DFT results

MACE-MPA-0 (machine-learned potential) run on RuLiCs2C6N6 (Fm-3m) finished: volume = 19.9 Å³ per atom
HISS+SOC run on Ag2NaRbSe2 (C2/m) finished: volume = 35.7 Å³ per atom
DFT-PBEsol run on SnCoMnHf (F-43m) finished: volume = 14.6 Å³ per atom
hybrid DFT (HSE06) run on VInCd2As4 (I-4), -0.75% biaxial strain in the (001) plane finished: volume = 26.2 Å³ per atom
optB86b-vdW run on Hf4Si2CO (P-3m1) finished: volume = 15.0 Å³ per atom
MACE-MPA-0 (machine-learned potential) run on La6AgAuO12 (C2/m), -3% biaxial strain in the (001) plane finished: volume = 15.5 Å³ per atom
SevenNet-0+D3(BJ) (machine-learned potential) run on Li5HCl4 (I4/mmm) finished: volume = 14.9 Å³ per atom
DFT (r2SCAN) run on WLi2F6 (P-31m), P-31m order with 67% unlike pairs finished: volume = 10.5 Å³ per atom